Calculated properties

* ordered Mg₀.₅Cd₀.₅Se (P3m1), As_Se (site 5 of 6), site fraction 1/24: r2SCAN substitutional energy 3.16 eV
* Sr₂Ir₃CuGe₄ (C222), Al_Ge (site 1 of 3), site fraction 1/12: PBEsol substitutional energy -0.30 eV
* HfPd (Cmcm), Pt_Pd, site fraction 1/12: BEEF-vdW (remark: doubtful: it includes the strain energy of another functional's geometry) substitutional energy -1.00 eV
* La₂Ni₄AlP₃ (P-4m2), Zn_Al, site fraction 1/4: optB88-vdW (remark: doubtful: it includes the strain energy of another functional's geometry) substitutional energy 0.51 eV
* SrZn₃Ga (I4mm), Al_Ga, site fraction 1/5: GAM substitutional energy 0.92 eV
* MoAl₄ (P1), Cd_Al (site 2 of 7), site fraction 1/24: r2SCAN substitutional energy 1.60 eV
* La₂AuAl₇ (P4mm), Ga_Al (site 2 of 5), site fraction 1/28: r2SCAN substitutional energy -0.40 eV
* Y4AsSe3 (Pm-3m), Gd substituting for Y (next to 2 As and 4 Se), 1 in 16: HSE06 substitutional energy 0.12 eV
* 6R-TaSe2 (R3m), Mn substituting for Ta (site 2 of 2), 1 in 8: MACE-MPA-0 (machine-learned potential) (remark: doubtful: it includes the strain energy of another functional's geometry) substitutional energy 1.41 eV
* Y4InSe3 (I4/mmm), S substituting for Se (site 2 of 2), 1 in 15: PET-MAD-S 1.6 (machine-learned potential) substitutional energy -0.31 eV
* LuO2 (C2/m), Ti substituting for Lu, 1 in 8: r2SCAN+rVV10 substitutional energy 2.41 eV
* Sc2Se (P-3m1), P substituting for Se, 1 in 9: PBEsol substitutional energy 0.36 eV